Relaxed structures from a DFT study of these cases:
- the sublimation Dy(C5H5)2Cl(s) → Dy(C5H5)2Cl(g); chain structure
- the sublimation 2 Dy(C5H5)2Cl(s) → Dy2C20Cl2H20(g); chain structure
- gaseous Dy(C5H5)2Cl in the saturated vapor over solid Dy(C5H5)2Cl; chain structure
- gaseous Dy2C20Cl2H20 in the saturated vapor over solid Dy(C5H5)2Cl; chain structure
- gaseous Dy2C20Cl2H20, the dimer of Dy(C5H5)2Cl

They can include metastable forms, forms that only their symmetry keeps from distorting, and reference structures, such as a clean host or a free molecule. Many lattices were held, and may come from another functional.

The crystal (Dy(C5H5)2Cl), relaxed in rev-vdW-DF2 with the lattice free:
{"group": "P2_12_12_1", "cell": {"a": 6.755, "b": 8.332, "c": 17.241}, "sites": [["C", "4a", 0.0503, 0.3665, 0.3313], ["C", "4a", 0.0527, 0.9283, 0.3849], ["C", "4a", 0.0798, 0.925, 0.4666], ["C", "4a", 0.117, 0.579, 0.8252], ["C", "4a", 0.1203, 0.1295, 0.9095], ["C", "4a", 0.1371, 0.2562, 0.2785], ["C", "4a", 0.1565, 0.7115, 0.7753], ["C", "4a", 0.2024, 0.469, 0.3599], ["C", "4a", 0.2184, 0.11, 0.9819], ["C", "4a", 0.2387, 0.8943, 0.3497], ["Cl", "4a", 0.1592, 0.3057, 0.5477], ["Dy", "4a", 0.2241, 0.825, 0.914], ["H", "4a", 0.0277, 0.0256, 0.6638], ["H", "4a", 0.0351, 0.4457, 0.9903], ["H", "4a", 0.0365, 0.6562, 0.5983], ["H", "4a", 0.0477, 0.7766, 0.7407], ["H", "4a", 0.0586, 0.1635, 0.2461], ["H", "4a", 0.0859, 0.4511, 0.1455], ["H", "4a", 0.1054, 0.8707, 0.1522], ["H", "4a", 0.1501, 0.1209, 0.039], ["H", "4a", 0.1834, 0.5673, 0.401], ["H", "4a", 0.2337, 0.1133, 0.7876]]}

A free molecule (10 C, 1 Cl, 1 Dy and 10 H atoms), relaxed in rev-vdW-DF2:
22
pbc="F F F"
H 0.346 -2.086 -1.55
H 1.535 -2.575 0.823
H 1.355 0.217 -2.531
H 3.262 -0.552 1.325
H 3.16 1.162 -0.744
H -2.16 -1.765 0.218
H -2.383 -0.174 2.399
H -1.805 -0.175 -1.935
H -2.157 2.384 1.593
H -1.822 2.39 -1.089
Cl 1.08 1.891 2.413
C 1.092 -1.457 -1.068
C 1.71 -1.708 0.187
C 1.614 -0.24 -1.577
C 2.635 -0.657 0.442
C 2.574 0.25 -0.644
C -2.098 -0.677 0.228
C -2.224 0.16 1.374
C -1.92 0.158 -0.905
C -2.121 1.508 0.95
C -1.921 1.507 -0.458
Dy 0.249 0.436 0.551

A free molecule (10 C, 1 Cl, 1 Dy and 10 H atoms), relaxed in rev-vdW-DF2:
22
pbc="F F F"
H -1.337 -2.251 -1.32
H -3.224 -0.305 -1.275
H -0.194 -2.353 1.121
H -3.245 0.778 1.184
H -1.381 -0.498 2.68
H 2.017 2.62 -1.411
H 2.211 2.195 1.241
H 1.866 0.217 -2.634
H 2.15 -0.477 1.67
H 1.932 -1.697 -0.728
Cl -1.283 2.861 -0.852
C -1.579 -1.609 -0.473
C -2.583 -0.599 -0.445
C -0.986 -1.673 0.815
C -2.599 -0.032 0.852
C -1.603 -0.688 1.63
C 2.033 1.65 -0.92
C 2.118 1.425 0.477
C 1.931 0.385 -1.559
C 2.08 0.019 0.704
C 1.97 -0.623 -0.557
Dy -0.294 0.655 -0.199

A free molecule (10 C, 1 Cl, 1 Dy and 10 H atoms), relaxed in rev-vdW-DF2:
22
pbc="F F F"
H -0.611 1.407 -2.198
H -1.514 -1.133 -2.081
H 2.084 1.344 -2.033
H 0.632 -2.768 -1.833
H 2.845 -1.24 -1.792
H -2.717 -0.292 0.662
H -1.386 -1.357 2.767
H -1.633 2.122 0.132
H 0.513 0.391 3.525
H 0.355 2.553 1.908
Cl 2.29 -1.698 1.525
C 0.002 0.515 -2.084
C -0.473 -0.82 -2.017
C 1.42 0.481 -1.993
C 0.656 -1.681 -1.9
C 1.824 -0.878 -1.89
C -1.878 0.162 1.187
C -1.187 -0.392 2.303
C -1.312 1.434 0.911
C -0.194 0.532 2.711
C -0.264 1.658 1.844
Dy 0.55 -0.339 0.345

A free molecule (20 C, 2 Cl, 2 Dy and 20 H atoms), relaxed in rev-vdW-DF2:
44
pbc="F F F"
H 1.507 4.359 1.923
H -1.091 4.158 1.199
H 3.018 3.589 -0.181
H -1.187 3.264 -1.337
H 1.357 2.931 -2.201
H 1.792 2.129 3.674
H 0.18 -0.035 3.556
H 3.725 1.83 1.81
H 1.115 -1.671 1.634
H 3.314 -0.518 0.551
H -2.023 -4.401 -1.557
H -4.319 -3.188 -0.828
H -0.164 -3.875 0.335
H -3.891 -1.919 1.509
H -1.327 -2.341 2.234
H -0.01 -3.148 -2.757
H -1.26 -1.108 -4.026
H 1.575 -2.102 -0.855
H -0.428 1.191 -2.944
H 1.589 0.55 -1.246
Cl -3.703 -0.379 -2.164
Cl -1.806 0.73 0.997
C 1.135 4.01 0.962
C -0.23 3.916 0.577
C 1.93 3.603 -0.144
C -0.281 3.448 -0.762
C 1.053 3.259 -1.208
C 1.89 1.295 2.981
C 1.054 0.147 2.933
C 2.911 1.135 2.004
C 1.54 -0.709 1.915
C 2.691 -0.098 1.341
C -2.17 -3.793 -0.665
C -3.388 -3.18 -0.268
C -1.194 -3.521 0.335
C -3.16 -2.508 0.957
C -1.805 -2.723 1.333
C 0.103 -2.089 -2.531
C -0.54 -1.013 -3.217
C 0.917 -1.546 -1.52
C -0.121 0.194 -2.634
C 0.774 -0.123 -1.561
Dy 0.669 1.465 0.691
Dy -1.74 -1.218 -0.847

A free molecule (20 C, 2 Cl, 2 Dy and 20 H atoms), relaxed in rev-vdW-DF2:
44
pbc="F F F"
H 4.01 -1.751 2.08
H 2.139 -2.71 3.778
H 3.355 0.798 1.475
H 0.326 -0.757 4.209
H 1.077 1.408 2.794
H 2.454 -3.348 -1.09
H 2.455 -4.243 1.456
H -0.086 -2.757 -1.768
H -0.092 -4.191 2.36
H -1.663 -3.277 0.364
H -2.813 3.937 -0.244
H -1.246 4.34 -2.409
H -1.239 3.066 1.77
H 1.289 3.706 -1.733
H 1.296 2.925 0.845
H -3.37 2.571 -2.86
H -1.142 1.937 -4.252
H -4.049 0.436 -1.356
H -0.457 -0.595 -3.616
H -2.256 -1.52 -1.824
Cl 1.445 0.156 -1.082
Cl -1.424 -0.117 1.114
C 3.137 -1.21 2.444
C 2.155 -1.714 3.341
C 2.8 0.137 2.138
C 1.206 -0.687 3.571
C 1.606 0.458 2.828
C 1.582 -3.448 -0.445
C 1.583 -3.915 0.894
C 0.241 -3.142 -0.804
C 0.244 -3.882 1.371
C -0.585 -3.415 0.314
C -1.739 3.763 -0.299
C -0.914 3.98 -1.438
C -0.907 3.32 0.765
C 0.418 3.652 -1.081
C 0.422 3.245 0.281
C -2.838 1.624 -2.818
C -1.663 1.291 -3.547
C -3.197 0.5 -2.031
C -1.311 -0.048 -3.222
C -2.254 -0.534 -2.283
Dy 0.936 -1.384 1.05
Dy -0.93 1.394 -1.041

A free molecule (20 C, 2 Cl, 2 Dy and 20 H atoms), relaxed in rev-vdW-DF2:
44
pbc="F F F"
H 2.694 -0.551 3.774
H 2.232 -3.185 3.396
H 0.359 0.76 3.448
H -0.387 -3.499 2.82
H -1.546 -1.066 2.856
H 4.049 -0.368 -0.27
H 4.168 -2.392 1.512
H 2.206 -1.002 -2.133
H 2.385 -4.278 0.751
H 1.175 -3.415 -1.503
H -4.292 2.074 -1.352
H -2.623 4.177 -1.026
H -3.841 0.335 0.663
H -1.143 3.727 1.187
H -1.898 1.359 2.23
H -2.543 2.826 -3.494
H -0.027 3.634 -2.933
H -2.522 0.138 -3.737
H 1.55 1.447 -2.846
H 0.004 -0.716 -3.342
Cl 1.159 1.339 0.365
Cl -1.161 -1.342 -0.366
C 1.737 -1.004 3.518
C 1.494 -2.39 3.324
C 0.502 -0.316 3.36
C 0.118 -2.554 3.019
C -0.495 -1.271 3.051
C 3.457 -1.282 -0.297
C 3.512 -2.341 0.645
C 2.487 -1.616 -1.279
C 2.573 -3.332 0.245
C 1.946 -2.884 -0.947
C -3.559 2.192 -0.556
C -2.682 3.3 -0.383
C -3.331 1.284 0.511
C -1.911 3.068 0.785
C -2.309 1.821 1.335
C -1.674 2.181 -3.381
C -0.352 2.605 -3.082
C -1.663 0.768 -3.507
C 0.481 1.452 -3.05
C -0.327 0.32 -3.31
Dy 1.154 -1.268 0.981
Dy -1.155 1.266 -0.981
